Calculated properties

[r2SCAN+rVV10] clean Pt(111), C atom (bonded to N and 2 C, and to Pt of the surface) of intact adsorbed aniline, coverage 0.94 per nm²: length of the C–N bond = 1.35 angstrom, shortest C-C bond distance = 1.44 angstrom, largest bond length d(C–C) = 1.47 angstrom, C–Pt bond length to the surface = 2.48 angstrom, perpendicular height above the outermost heavy atom of the adsorbate-free substrate = 2.3 angstrom